DFT results

intermetallic MgZr2Au3 in No. 123
functional: r²SCAN
states at Fermi level with spin-orbit coupling: 0.55 per eV per atom

intermetallic Sr5Au3 in No. 140
functional: r²SCAN
states at Fermi level with spin-orbit coupling: 0.61 per eV per atom

intermetallic Hf5Mn4Ir in No. 123
functional: r²SCAN
states at Fermi level with spin-orbit coupling: 0.73 per eV per atom
cohesive energy with spin-orbit coupling: 5.19 eV/atom

intermetallic SrAu10Ga2 in No. 69
functional: r²SCAN
states at Fermi level with spin-orbit coupling: 0.27 per eV per atom

intermetallic Sr2Au3InGa4 in No. 115
functional: r²SCAN
states at Fermi level with spin-orbit coupling: 0.39 per eV per atom

intermetallic HfTiTaPd in No. 99
functional: r²SCAN
states at Fermi level with spin-orbit coupling: 0.88 per eV per atom

HfZrN2 (hafnium zirconium nitride) in No. 123
functional: r²SCAN
states at Fermi level with spin-orbit coupling: 0.31 per eV per atom
cohesive energy with spin-orbit coupling: 7.20 eV/atom

intermetallic RbPtPb in No. 12
functional: r²SCAN
states at Fermi level with spin-orbit coupling: 0.32 per eV per atom

P2SbSn in No. 166
functional: r²SCAN
states at Fermi level with spin-orbit coupling: 0.49 per eV per atom

intermetallic SrGa2Sn in No. 62
functional: r²SCAN
states at Fermi level with spin-orbit coupling: 0.25 per eV per atom

intermetallic Y4Co2Sn5 in No. 12
functional: r²SCAN
states at Fermi level with spin-orbit coupling: 0.46 per eV per atom

intermetallic Sc2IrPtIn4 in No. 38
functional: r²SCAN
states at Fermi level with spin-orbit coupling: 0.43 per eV per atom

CsAm2Cl8 (cesium americium chloride) in No. 12
functional: r²SCAN+rVV10
states at Fermi level with spin-orbit coupling: 0.83 per eV per atom

intermetallic MgNiRuSn in No. 216
functional: r²SCAN
states at Fermi level with spin-orbit coupling: 0.47 per eV per atom

CoPtSi4 in P4/mmm
functional: r²SCAN
states at Fermi level with spin-orbit coupling: 0.21 per eV per atom
cohesive energy with spin-orbit coupling: 5.16 eV/atom

Sr3Au2As4 (strontium gold arsenide) in No. 12
functional: r²SCAN+rVV10
states at Fermi level with spin-orbit coupling: 0.10 per eV per atom

Ag7Se2Te2 in No. 8
functional: r²SCAN
states at Fermi level with spin-orbit coupling: 0.43 per eV per atom

NiAs-type CrTe
functional: r²SCAN
states at Fermi level with spin-orbit coupling: 0.38 per eV per atom

intermetallic CaRhIrSn2 in No. 129
functional: r²SCAN
states at Fermi level with spin-orbit coupling: 0.43 per eV per atom

Tl4Bi3MnS8 (thallium bismuth manganese sulfide) in No. 166
functional: r²SCAN+rVV10
states at Fermi level with spin-orbit coupling: 0.30 per eV per atom

YIr3Si2 (yttrium iridium silicide) in No. 191
functional: r²SCAN
states at Fermi level with spin-orbit coupling: 0.31 per eV per atom
cohesive energy with spin-orbit coupling: 6.41 eV/atom

intermetallic ScRhIrZn in No. 47
functional: r²SCAN
states at Fermi level with spin-orbit coupling: 0.37 per eV per atom
cohesive energy with spin-orbit coupling: 5.03 eV/atom

LaMn6Sn4Ge2 (lanthanum manganese tin germanide) in No. 191
functional: r²SCAN
states at Fermi level with spin-orbit coupling: 0.64 per eV per atom

intermetallic Rh4AuIn5 in No. 123
functional: r²SCAN
states at Fermi level with spin-orbit coupling: 0.35 per eV per atom